First-principles data

1. Ba3Al2Si2 (Immm): r²SCAN longest Ba bond length in the first coordination shell 3.696 Å
2. BaSr2Ti3O9 (Cmmm), under biaxial strain of -1% in the (001) plane: GGA-PBEsol longest Ba bond length in the first coordination shell 2.804 Å, ε_zz (z normal to the (001) plane) 0.650 %
3. Ba2SrTi3O9 (Cmmm), [100] axis strained uniaxially by +2.4%: r²SCAN longest Ba bond length in the first coordination shell 2.877 Å, average transverse strain -0.513 %
4. BaSrTi2O6 (Cm), under biaxial strain of +0.8% in the (010) plane: GGA-PBEsol longest Ba bond length in the first coordination shell 2.928 Å, ε_zz (z normal to the (010) plane) -0.329 %